Within r2SCAN on HSE06 geometries, the Zn_In-Ti_In complex in bixbyite In₂O₃ (charge +1, spin 1/2, on the In site with 6 O at a mean 2.19 Å and the In site with 6 O at a mean 2.19 Å, about C1 symmetry, nucleus: In with 6 O at 2.15 to 2.19 Å, 2.16 Å from the atom with the most spin) (remark: a lower, rearranged state exists) is found to have a NQCC of ¹¹⁵In of -89.3 MHz and a Voronoi spin population of the atom of -0.009 electrons.